Computed values

formula & space group & system & method & remark & result \\
\hline
N_Se in the top Se plane paired with the nearest-site N_Se in the bottom plane of free-standing ML 2H-WSe₂ & - & - & hybrid DFT (HSE06) & a lower bound, as the guest's own compounds aren't counted; not checked against measurements & neutral defect formation energy (W-rich, N from N₂ gas) 1.11 eV; neutral defect formation energy (Se-rich, N from N₂ gas) 3.05 eV \\
6-atom Rh cluster on the bare TaC(100) surface & - & adsorbed without reacting with the surface & DFT-PBEsol & the same calculation in r2SCAN+rVV10 missed its lab check; a larger cell may hold a lower, longer shape & energy of the heaped or upright form less the flat-lying form 0.36 eV \\
NH₂/NH-terminated a-Si₃N₄ (4.3 NH₂ nm⁻², 4.3 NH nm⁻²) & - & etch step (*N)2(*NH)SiF + HF(g) + H2O(g) → (*N)(*NH)SiF2 + *NH + H2O(g) (HF breaking the Si-N back bond (to *N), with H2O as the proton's relay), site: Si, initial bonds: F 1.61 Å, N 1.70 Å, N 1.78 Å, N 1.82 Å, bond broken: 1.78 Å, cell area: 1.16 nm² & r2SCAN+rVV10 & not checked against measurements; one patch of a glass that a learned potential made; one site of one small amorphous model; the surface is metastable, as it has a lower form & total binding energy of the two coadsorbed reactants relative to the free molecules and surface (negative if bound) -1.42 eV; reaction energy ΔE at the most favourable site found (isolated reactants to isolated products) -2.26 eV \\
Ru & P63/mmc & free-standing 0.7 nm thick (10-10) film, 6 atomic layers, both faces Ru-terminated and cut 0.78 Å above the next layer & RPBE on rescaled r2SCAN geometries & this method missed its lab check on elements' work functions & electron work function 4.63 eV \\
elementary step cyclo[CH₂CH₂CH₂CH₂CH₂CH₂CH₂CH₂]* → cyclo[CH₂CH₂CH₂CH₂CH₂CH₂CH₂CH]* + H* over Si-terminated PtSi(011) (lattice parameters b < a < c) & - & - & harmonic transition-state theory on RPBE//rev-vdW-DF2 & - & log10 of the site-normalized backward rate constant in s⁻¹ at unit coverages, 300 °C -6.7; log10 of the reaction probability per gas-surface collision at 300 °C -19.1 \\
asymmetric Σ75 grain boundary (3 4̄ 0)/(2 1̄1 10) (52.2°) of Ir (fcc) with C at the interface & - & lowest-lying configuration found, 1.8 solute atoms nm⁻² & DFT (r2SCAN) & not checked against measurements & segregation energy from its most stable site in bulk Ir, mean per solute atom (negative if bound) -1.86 eV \\
bare TiN(100) & - & reaction [C6H5N]H* + WF6 → [C6H5N]WF5* + HF at a full inhibitor layer of aniline (bound by aniline → C6H6N* + ½ H2; 4.5 per nm²), less one molecule per cell,, 1.78 nm² cell, gas at 10 Pa & transition-state theory on optB88-vdW//r2SCAN+rVV10 & not checked against measurements; from a constrained structure, not a true saddle; the adsorbed precursor is ionized, so this holds only at about one per cell; the top may be a constrained point on the way into the layer; with estimated vibrations & log10 of the net rate per site in s⁻¹ at 250 °C, ignoring competing reactions 2.6; log10 of the net rate per site in s⁻¹ at 400 °C, ignoring competing reactions 1.8; log10 of the net rate per site in s⁻¹ at 550 °C, ignoring competing reactions 1.4 \\
gas-phase dissociative ionization e⁻ + SiMe2F(NHSiMe3) → SiMe2(NHSiMe3) + F⁺ + 2 e⁻ & - & - & ωB97M-V//ωB97X-D3(BJ) & not checked against measurements & thermochemical onset at 0 K 24.44 eV \\